SOGGA11 gives W7Si in Fmmm (remark: doubtful: it includes the strain energy of another functional's geometry) a formation energy of 0.10 eV per atom.
PET-MAD-S 1.6 (machine-learned potential) predicts that K3BSb2 in C2/c, #15 has a formation energy of -0.34 eV per atom.
hybrid DFT (HSE06) predicts that Fe3Pd4 in C2/m, #12 has a formation energy of -0.31 eV per atom.
DFT (r2SCAN) predicts that Fe5Ge in Cmmm, #65 has a formation energy of -0.04 eV per atom.